Task: estimate the r2SCAN+rVV10 result for the short-circuited Ir/o-Hf$_{0.5}$Zr$_{0.5}$O$_{2}$/Ir heterostructure (polar Pca2_1 phase, all layers (111)-oriented) (6 cation planes thick, ordered alloy, fcc Ir strained to fit the film, abrupt single-domain model, polarization counted from cubic fluorite, with 1/2 O removed and 1/2 F added for each outermost cation at its top interface, polarized toward the top interface, at the interface that the polarization points toward) (remark: not checked against measurements).
Answer: interfacial O–Ir contact density (O in the film, Ir in the electrode) 4.4 per nm², shortest distance from a film oxygen atom to an electrode iridium atom 2.02 angstrom, interatomic distance averaged over O(film)···Ir(electrode) contacts 2.06 angstrom, interfacial Hf–Ir contact density (Hf in the film, Ir in the electrode) 15.5 per nm², shortest distance from a film hafnium atom to an electrode iridium atom 2.82 angstrom and interatomic distance averaged over Hf(film)···Ir(electrode) contacts 3.24 angstrom